## Ba4SbI4Cl (Immm)
DFT-HSE06 results
remark: doubtful: the cell and its end members may not have kept one structure
excess enthalpy over a mechanical mixture of C2/m Ba4SbI5 and C2/m Ba4SbCl5: 23.83 meV/atom